Calculated properties

gas-phase reaction Zn(C2H5)(dmap) → ZnH(C2H5) + CH3N(CH3)CH2C(CH3)O, dmap: 1-dimethylamino-2-propoxide by rev-vdW-DF2//PBE0-D3(BJ) (remark: the same calculation in ωB97M-V missed its lab check on main-group barriers; the saddle lies below the separated products) -> ΔH‡_298 (single step) 126.6 kJ mol⁻¹
protolytic elimination of CH3CHCH2 from Co(CH2CHCH2)(CO)3 + HCOOH to form Co(HCOO)(CO)3 in the gas phase by r2SCAN-D4//ωB97X-D3(BJ) (remark: the same calculation in ωB97M-V missed its lab check on activation energies) -> transition-state enthalpy relative to the separated reactants at 298 K for the triplet pathway 132.2 kJ mol⁻¹
the gas-phase reaction Si(CH3)3(NHSi(CH3)3) + SiH3NHSiH3 → Si(CH3)3(N(SiH3)2) + Si(CH3)3(NH2), second reactant: a molecular model of an imide bridge; surface modeled: silicon nitride by PBE0-D3(BJ)//ωB97X-D3(BJ) (remark: not checked against measurements) -> enthalpy of the singlet transition state relative to the separated reactants at 298 K 124.4 kJ mol⁻¹
gas-phase reaction CrCp2 + H2O → CrCp(OH) + CpH by PBE0-D3(BJ) (remark: not checked against measurements; a ground state's spin is unsure; the products need a change of spin; the barrier from the reactants' complex may be much higher) -> one-step barrier height in enthalpy at 298 K with respect to the free reactants 123.7 kJ mol⁻¹, entropy of the transition state relative to the separated reactants at 298 K and 1 bar, single step -152 J/(mol K)